First-principles data

NiAl(100) slab with one Mo atom substituted at the Ni site 4.3 Å below its Al-terminated surface by rev-vdW-DF2 (remark: this method missed its lab check on pure metals; the clean slab may be magnetic) => Mo-for-Ni substitutional energy E_subst (reference states: pure solid Mo, pure ferromagnetic solid Ni) 1.91 eV
m-hafnium oxide, hafnium-site scandium adjacent to oxygen-site sulfur, charge 0, spin 1/2, on the O site with 3 Hf at a mean 2.08 Å, about C1 symmetry, nucleus: O with 4 Hf at 2.15 to 2.26 Å, 2.84 Å from the atom with the most spin by HSE06 (remark: this charge is never the stable one) => p-projected spin magnetization within the atom's PAW sphere 0.034 electrons
reaction Rh(C2H4)2(Cp)* → Rh(C2H4)2* + (Cp)* on Rh(111) precovered with 10.2 O per nm², periodic surface cell of 1.57 square nanometres by harmonic transition-state theory on rev-vdW-DF2 (remark: this method missed its lab check on clean surfaces' barriers; includes a transfer of charge that depends on the cell, and is probably overstated; the barrier may be too high, as the path starts above the reactants' lowest state; DFT didn't follow the whole path; may be too fast, as any rise to the separated fragments isn't counted) => log₁₀ of the forward rate constant k_f (s⁻¹) at 200 °C -2.3, log₁₀ of the forward rate constant k_f (s⁻¹) at 300 °C 0.3, log₁₀ of the forward rate constant k_f (s⁻¹) at 400 °C 2.2
dried amorphous SiO2 surface with strained, exposed Si and a free OH density of 1.4 nm⁻², Si atom (bonded to 3 O and C) of intact adsorbed (3-aminopropyl)triethoxysilane, θ = 0.69 nm⁻² by PBEsol ΔSCF on r2SCAN+rVV10 geometries (remark: its lab check passed, but had no case like this; one small patch, and a learned potential made the glass; the surface is metastable, as it has a lower form) => Si 2p3/2 binding energy (referenced to the vacuum level of the adsorbate-free surface, calibrated to one measured line) 107.62 eV, binding energy offset of the silicon 2p3/2 photoemission peak from the substrate's own peak -0.95 eV
Ca/Mo co-substituted Pca2₁ HfO2 (Ca on 3.12% of cation sites, Mo on 3.12% of cation sites), zero pressure, single Hf30CaMoO64 SQS realization, uniform (no nucleation or domain walls) switching via Pbcm with through-plane O displacement past the cations by r2SCAN+rVV10 => mean anion displacement relative to the cations 0.695 Å, anion effective charge Z_eff averaged over its displacement -2.04 e
Ge(100)-p(2×2) (clean, buckled dimers), C atom (in C8H24N4Ta; bonded to 3 H and N; one of 8 alike) of reacted Ta(NMe2)5 (split into C8H24N4Ta (on Ge) and C2H6N (on Ge)), θ = 0.78 nm⁻² by PBEsol ΔSCF on r2SCAN+rVV10 geometries (remark: not checked against measurements; other products may be lower) => core-level C 1s binding-energy shift relative to C bonded to 3 H and N in gaseous Ta(NMe2)5 0.32 eV
GaAs(110) with coadsorbed OH and H, one on each first-layer Ga and As atom, respectively, C atom (in C2H6In; bonded to 3 H and In; one of 2 alike) of the adsorbed product of the step O-H* + InMe3 → O-InMe2* + CH4, θ = 0.74 nm⁻² by PBEsol ΔSCF on r2SCAN+rVV10 geometries (remark: not checked against measurements; the surface is metastable, as it has a lower form; the product may have lower forms) => C 1s CLS (ref.: C bonded to 3 H and In in InMe3 gas) -1.16 eV
intermediate in the aqueous oxidation of the Si-C bond of Si(OH)2F-CH3 (a cluster model of a low-k organosilicate) by H2O2 with F⁻, 3 further explicit waters, etchant at 1 mol/L, its parts already together, multistep oxidation; at this point: adduct by ωB97M-V/SMD//B3LYP-D4 => Wiberg bond order (WBO) of the silicon–carbon bond to the leaving group 0.76, IAO charge on the central Si atom 1.81 e, net atomic charge of the leaving C from IAO population analysis -0.93 e